First-principles data

Within LDA, YScAl2N4 in Pmmm is found to have a hole mass (harmonic mean over directions) of 0.303 m_e and a highest zone-centre vibration of the computed cell of 736.5 cm⁻¹.

ordered W0.5Mo0.5O3 in Pm, monoclinic was studied in rev-vdW-DF2 (remark: doubtful), where its hole mass (harmonic mean over directions) equals 1.780 m_e.